DFT results

As1 Ni1 Sc1 (P-62m)
functional: DFT (r2SCAN)
bulk modulus: 135 GPa

Ca2 Mg1 Pd13 Si2 (I4mm)
functional: DFT (r2SCAN)
bulk modulus: 134 GPa

Al2 B2 Ba1 O7 (P21/m)
functional: DFT (r2SCAN)
bulk modulus: 54 GPa

Cu2 Se2 Si1 Te1 (Cc)
functional: r2SCAN+rVV10
bulk modulus: 71 GPa

Be2HfZrTe2 (Amm2)
functional: r2SCAN+rVV10
bulk modulus: 52 GPa

Cu2 Hg1 S1 Se3 Sn1 (Cm)
functional: DFT (r2SCAN)
bulk modulus: 62 GPa

yttrium oxycarbonate (C2/c)
functional: DFT (r2SCAN)
bulk modulus: 141 GPa

Mg1 Sr4 Te5 (R-3m)
functional: r2SCAN+rVV10
bulk modulus: 39 GPa

Cl7 Rb1 Ti6 (P3)
functional: r2SCAN+rVV10
bulk modulus: 33 GPa

Sr16CuCo7Mo8O48 (P-1)
functional: r2SCAN+U
bulk modulus: 146 GPa

RbY3Hf2O9 (P21/m)
functional: DFT-PBEsol
bulk modulus: 128 GPa

Ta2Te (P4/nmm)
functional: DFT-PBEsol
bulk modulus: 66 GPa

Mg8MoCd7Sn15BAs32 (P1)
functional: r2SCAN+rVV10
bulk modulus: 58 GPa

ZnAl2O4 spinel (Fd-3m)
functional: DFT (r2SCAN)
bulk modulus: 213 GPa
observed: bulk modulus = 208.5 GPa (gahnite, adiabatic, Brillouin scattering)

Ga2 O3 Si1 (P4/n)
functional: DFT (r2SCAN)
bulk modulus: 35 GPa

Hg1 K2 Se2 (C2/m)
functional: r2SCAN+rVV10
bulk modulus: 15 GPa

zirconium monosilicide (Cmcm)
functional: DFT (r2SCAN)
bulk modulus: 124 GPa

La1 Pt3 Se4 (Pm-3n)
functional: DFT (LDA)
bulk modulus: 121 GPa

Cs1 In3 Pt2 (P-3m1)
functional: r2SCAN+rVV10
bulk modulus: 45 GPa

AsPSe3 (P21/c)
functional: r2SCAN+D4
bulk modulus: 18 GPa

Ca5Cu4AuN5 (P42/m)
functional: DFT (r2SCAN)
bulk modulus: 102 GPa

Ta3WNi2N (Fd-3m)
functional: DFT (r2SCAN)
bulk modulus: 283 GPa

C4 Hf1 Mo2 Ta1 (Pnnm)
functional: DFT (r2SCAN)
bulk modulus: 321 GPa

Re4CN (P-6m2)
functional: DFT (r2SCAN)
bulk modulus: 423 GPa

Gd1 Hf6 Nb1 O16 (P1)
functional: DFT (r2SCAN)
bulk modulus: 174 GPa

silicon sesquioxide (R-3c)
functional: DFT (r2SCAN)
bulk modulus: 39 GPa

Mo2 Ru1 Te4 (P-1)
functional: r2SCAN+rVV10
bulk modulus: 47 GPa

La1 Ni8 Pr1 Ru2 (C222)
functional: DFT (r2SCAN)
bulk modulus: 148 GPa

Mo1 Ni2 O6 (Pbcn)
functional: r2SCAN+U
bulk modulus: 141 GPa

YMg15 (P3m1)
functional: DFT (r2SCAN)
bulk modulus: 39 GPa

Ca3MgSnTe5 (R-3m)
functional: DFT (r2SCAN)
bulk modulus: 42 GPa

monoclinic niobium ditelluride (C2/m)
functional: r2SCAN+rVV10
bulk modulus: 41 GPa